Simulation summary

SevenNet-0 (machine-learned potential) run on TiMoNbIr (F-43m) finished: lowest zone-centre optic mode frequency (negative when imaginary) = 115.9 cm-1
DFT-r2SCAN run on Be4ZnSe5 (I-4m2) finished: lowest zone-centre optic mode frequency (negative when imaginary) = 71.11 cm-1, mean electronic dielectric constant ε∞ = 5.732, directionally averaged long-wavelength refractive index = 2.394, ne − no = 0.013
PET-MAD-S 1.6 (machine-learned potential) run on Ca4N2BrI (R-3m) finished: lowest zone-centre optic mode frequency (negative when imaginary) = 57.47 cm-1
DFT-PBEsol run on LuSc2S4 (C2/m) finished: lowest zone-centre optic mode frequency (negative when imaginary) = 117.2 cm-1
DFT-r2SCAN run on BaSi2 (P4_332), +1% biaxial strain in the (111) plane finished: lowest zone-centre optic mode frequency (negative when imaginary) = 56.16 cm-1
DFT-r2SCAN run on antifluorite Mg2Si, at 1.5 GPa finished: lowest zone-centre optic mode frequency (negative when imaginary) = 274.6 cm-1
PET-MAD-S 1.6 (machine-learned potential) run on HfMo2VC4 (P4/mmm) finished: lowest zone-centre optic mode frequency (negative when imaginary) = -175.6 cm-1
DFT-HSE06 run on CaYPd2 (P4/mmm) finished: lowest zone-centre optic mode frequency (negative when imaginary) = 83.24 cm-1